According to hybrid DFT (HSE06), an Al vacancy near the interface of SiO2 on the polar faces of Al0.25Ga0.75N (5.9 Å into the Al0.25Ga0.75N from interface 1, the metal face, (0001), of Al0.25Ga0.75N against SiO2, at a site bonded to 4 N) (remark: one site in one model; a metastable level; the defect moves or rebonds away from this site; not converged with the cell's size; an unsure charge correction; this method missed its lab check; includes rebonding) has a vertical charge transition level above the Al0.25Ga0.75N VBM (charge +3 → +2) of 2.31 eV, an E(q = +2, geometry of q = +3) − E(q = +2, relaxed geometry) of 1.18 eV, a vertical charge transition level above the Al0.25Ga0.75N VBM (charge +2 → +3) of 0.05 eV, an E(q = +3, geometry of q = +2) − E(q = +3, relaxed geometry) of 1.07 eV and a total mass-weighted displacement, +3/+2 of 4.1 amu^½ Å.